Computed values

r2SCAN+rVV10 gives the GaCl3 adsorption complex on clean Rh(111) (associative (non-dissociative) adsorption at 1.01 nm⁻²) (remark: at best metastable, as a reacted form is lower in r2SCAN+rVV10) a shortest adsorbate–surface Cl–Rh distance of 2.40 angstrom, a shortest adsorbate–surface Ga–Rh distance of 2.38 angstrom and a maximum change in Ga–Cl bond length upon adsorption of 0.275 angstrom.